1. AgSn (space group P6$_3$/mmc): DFT (LDA) volume per atom 21.9 Å³ per atom
2. Ca$_3$Hf$_2$Te$_7$ (space group I4/mmm): DFT-PBEsol volume per atom 32.5 Å³ per atom
3. Ba2CuInO3S (space group P4/nmm), +1.5% shear strain between [110] and [001]: PET-OMAD-S (machine-learned potential) (remark: doubtful: the cells may differ in a second way, such as a distortion that only some of them made, so their differences needn't come from the stated change) E(ε) − E(0) 0.525 meV atom⁻¹
4. Sb2Se3, sheet: WC electron affinity (EA) 4.44 eV
5. D019 Fe$_3$Ga, under uniaxial strain of -1% in the [0001] direction: DFT-PBEsol a-axis length 5.105 Å, c-axis length 4.072 Å, density 8.575 g/cm³, mean nearest-neighbour distance 2.471 Å, minimum first-shell distance around Fe 2.445 Å, first-shell Fe bond distance (max.) 2.659 Å
6. CaGeTe$_2$O$_8$ (space group R$\bar{3}$m): MACE-MPA-0 (machine-learned potential) (remark: without LO-TO splitting) highest Γ-point phonon frequency 901 1/cm
7. CsMg$_3$ZnPAs$_2$ (space group Pmm2): DFT-PBEsol (remark: doubtful) average ε$_∞$ 8.414, directionally averaged long-wavelength refractive index 2.901
8. GeMoF$_6$ (space group R$\bar{3}$): DFT-PBEsol density 3.689 g/cm³, mean nearest-neighbour distance 1.990 Å, a-axis length 5.510 Å, c-axis length 14.51 Å, average nearest-neighbor distance at the 6-coordinate Mo site 1.958 Å